Calculated properties

Formula; Space group; Functional; Remark; Heat of formation [eV atom⁻¹]
nickel vanadium telluride NiVTe4; P21/m; DFT (PBE); doubtful: it includes the strain energy of another functional's geometry; -0.26